Simulation summary

ZrSi2/Si(001), with Al segregation by r²SCAN with HSE06 band edges (remark: this method failed its lab check) -> ΦBn 0.51 eV, ΦBp 0.61 eV
monolayer BiOI on NiAl(110) by r²SCAN+rVV10 -> unrelaxed separation energy per unit area 0.285 J m⁻², interfacial separation d_int 3.651 Å, contact work function 4.896 eV, vacuum level with the sheet relative to that without it -0.324 eV
Ni3Mo on a-Al2O3 by DFT-r2SCAN (remark: a learned potential made the glass) -> Φm of the separated electrode 4.437 eV, unrelaxed interfacial separation energy per unit area 1.521 J m⁻²
Ta2Ni(110) (I4/mcm) on top of CaAgP(10-10) (P-62m) by r²SCAN+rVV10 with HSE06 band edges (remark: this method failed a lab check: a barrier's change between two metals on one substrate) -> ΦBn -0.20 eV, ΦBp 0.34 eV
Co(0001) on Sn-ended SrSnO3(010) (orthorhombic perovskite structure) by r²SCAN+rVV10 (remark: this method failed a lab check: a work of adhesion's change between two substrates) -> work of interfacial separation per unit area 1.95 J m⁻², min(W_sep, 2γ_metal) 1.95 J m⁻², equilibrium wetting angle θeq 104 degrees
cobalt containing dissolved molybdenum at 400 kelvin by DFT-r2SCAN -> ΔG_seg at grain boundaries -0.400 eV, E_seg,min -0.824 eV, ΔV per solute atom 4.617 Å³
crystalline Mo3TiC4 on a-HfO2 by DFT-r2SCAN (remark: a learned potential made the glass; this method failed its lab check) -> effective work function 4.434 eV
InAs1−xPx (x = 0.375)/InxGa1−xAs (x = 0.4375) heterojunction on InP(001) by HSE06 + SOC -> conduction band offset ΔEc (positive if lower in the first layer) -0.005 eV, valence band offset ΔEv (positive if lower in the second layer) -0.065 eV, theoretical energy gap of the first layer 0.697 eV, theoretical energy gap of the second layer 0.627 eV